Calculated properties

Within r²SCAN, orthorhombic scandium rhodium silicide (Sc2Rh5Si) (space group Pbam) is found to have a bulk elastic modulus of 200 GPa.
monoclinic BaZnIn intermetallic (space group C2/m) was studied in r2SCAN+rVV10, where its enthalpy of formation equals -0.42 eV per atom.
The (10-10) face of hexagonal barium palladium germanide (Ba2Pd12Ge7) (space group P-6) was studied in r²SCAN, where its surface energy per unit area equals 0.88 J m-2.
cubic lanthanum tungsten oxide (LaW4O12) (space group Im-3m) was studied in r2SCAN+U (remark: the magnetic order is undecided), where its magnetic moment equals 0.04 μ_B/atom.